Calculated properties

Compound & Symmetry & System & experiment & Method & Remark & Result \\
\hline
Nb$_{3}$Ge$_{2}$ & P6$_{3}$/mcm & - & - & r²SCAN & - & compression modulus 187 GPa \\
CuMg$_{2}$GaSe$_{4}$ & I$\bar{4}$2m & - & - & HSE06 & - & calculated energy band gap 2.22 eV \\
Ni3Al13 & R3c & - & - & r²SCAN & - & √⟨v_F²⟩ 4.03 10⁵ m/s; a-axis plasma energy ħω_p 3.21 eV; plasma frequency for light polarized along b 3.21 eV; ħω_p,c 3.34 eV \\
tetragonal PbTiO$_{3}$ & P4mm & $\mathrm{V_{Pb}}^{0}$ defect, at the Pb-rich extreme & - & r²SCAN & - & formation enthalpy 4.23 eV \\
Y$_{2}$In & Pnma & $\mathrm{V_{Y}}^{0}$ defect, at the Y-rich extreme & - & r²SCAN & - & formation enthalpy 1.40 eV \\
FeSi-type OsSi & P213 & - & - & the study of doping limits (r2SCAN, against HSE06's band edges) & - & n-type Fermi-level limit below E$_{C}$ 0.36 eV; p-type doping limit above the VBM -0.85 eV \\
Bi$_{4}$CdTe$_{7}$ & P$\bar{3}$m1 & - & - & r2SCAN+D4 & - & net spin moment 0.00 μB/atom \\
Sc$_{5}$Pd$_{2}$Ga$_{5}$(012) & Immm & - & - & r²SCAN & - & electron work function 3.86 eV \\
ScV2Al4 & I4/mmm & - & - & r²SCAN & - & highest magnetic moment on any atom 1.57 μB; magnetisation μ$_{0M}$ 0.00 T; absolute value of the spin polarization at E$_{F}$ 0.00 %; energy of the lowest non-ferromagnetic order relative to the ferromagnetic state -133 meV per magnetic atom \\
Ag$_{2}$HgGeTe$_{2}$S$_{2}$ & C2 & - & - & r²SCAN & - & E$_{form}$ -0.20 eV per atom \\
RuSb$_{3}$O$_{7}$ & C2 & - & - & HSE06 & - & calculated minimum vertical gap between the valence and conduction bands 0.85 eV; calculated band-gap energy (incl. SOC) 0.61 eV \\
Mn5Fe5Si6 & Amm2 & - & - & r²SCAN & - & density 6.24 g cm⁻³; energy above the lowest-energy combination of other phases 10 meV per atom; cohesive energy 4.56 eV per atom; N(E$_{F}$) 0.55 per eV per atom \\
Nb$_{5}$W$_{4}$ & I4/mmm & - & - & r²SCAN & - & compression modulus 232 GPa \\
Ti$_{8}$O$_{2}$N$_{3}$(110) & C2/m & - & - & r²SCAN & - & electron work function 3.57 eV \\
M-type GdTaO$_{4}$ & - & - & - & HSE06 & - & E$_{form}$ -3.34 eV per atom \\
TlCu$_{2}$O$_{2}$ & Imma & - & - & r²SCAN & - & compression modulus 62 GPa \\
Li2BeSiO4 & Pc & - & density = 2.688 g/cm³ (liberite) & r²SCAN & - & density 2.72 g cm⁻³; energy above the lowest-energy combination of other phases -36 meV per atom; cohesive energy 5.70 eV per atom \\
La$_{12}$HfNi$_{23}$Rh$_{36}$ & P$\bar{6}$m2 & - & - & r²SCAN & - & calculated energy band gap 0.00 eV \\
ScTi$_{2}$Co$_{3}$ & P4/mmm & - & - & r²SCAN & - & modulus of rigidity 86 GPa; modulus of elasticity 214 GPa \\
Cu$_{23}$Sn$_{6}$ & Fm$\bar{3}$m & - & - & r²SCAN & - & density 8.82 g cm⁻³; energy above the lowest-energy combination of other phases 63 meV per atom; cohesive energy 3.70 eV per atom; N(E$_{F}$) 0.33 per eV per atom \\
stannite-type Cu$_{2}$HgSiTe$_{4}$ & - & - & - & HSE06 & - & calculated energy band gap 0.85 eV \\
BiNiO(AsO4) & P21/c & - & - & r2SCAN+U & - & modulus of rigidity 45 GPa; modulus of elasticity 115 GPa \\
Hf$_{10}$In$_{3}$Sb$_{3}$ & P$\bar{6}$2m & - & - & r2SCAN+rVV10 & - & net spin moment 0.00 μB/atom \\
Cu2HgGeS4 & Pc & (011) surface & - & r²SCAN & may be polar & γ$_{surf}$ 0.28 J/m2 \\
Zr$_{3}$NbC$_{4}$ & R$\bar{3}$m & $\mathrm{V_{C}}^{0}$ defect & - & r²SCAN & - & change in net magnetic moment per vacancy 0.00 μB \\
Zr$_{4}$SiC$_{3}$ & P6$_{3}$/mmc & $\mathrm{He_{i}}$ defect & - & r²SCAN & with the framework broken & binding energy for single-He insertion -1.88 eV \\
Au2AsP2 & C2/m & (110) surface & - & learned potential, on a structure that it relaxed and DFT didn't & - & MLIP adsorption energy of N (MLIP-relaxed structure, no DFT relaxation) 0.95 eV \\
Sr7CaMn4Fe4O24 & R3m & - & - & r²SCAN & - & mean atomic volume 11.1 Å³/atom \\
ZrRh$_{3}$Zn$_{2}$ & P$\bar{3}$m1 & - & - & r²SCAN & - & E$_{form}$ -0.73 eV per atom \\
TiNb$_{3}$O$_{6}$ & R$\bar{3}$ & - & - & HSE06 & - & mean atomic volume 12.9 Å³/atom \\
BaInAlSe4 & P4/nbm & - & - & r2SCAN+rVV10 & - & modulus of rigidity 16 GPa; modulus of elasticity 41 GPa \\
CaGa(HAsO4)(AsO4)·2H2O & P21 & - & - & r2SCAN+rVV10 & - & mean atomic volume 11.6 Å³/atom \\